Calculated properties

Ti2CN (I41/amd), F trapped at a vacancy of N, F next to 6 Ti by RPBE on rescaled r²SCAN geometries (remark: not checked against measurements; the lowest interstitial has a host atom off its site, which may take a high barrier to reach; in the undisturbed crystal it would dissolve less, bind to vacancies much more strongly and perhaps move faster) => binding energy of interstitial F to the vacancy (positive if they attract, without zero-point energy) 4.38 eV, binding energy of interstitial F to the vacancy (positive if they attract, with zero-point energy from r2SCAN) 4.39 eV
ZrSi2 (Cmcm), F trapped at a vacancy of Zr, F next to 1 Si, host Si displaced off the lattice sites by r2SCAN (remark: not checked against measurements) => binding energy of interstitial F to the vacancy (positive if they attract, without zero-point energy) 1.24 eV, binding energy of interstitial F to the vacancy (positive if they attract, with zero-point energy) 1.24 eV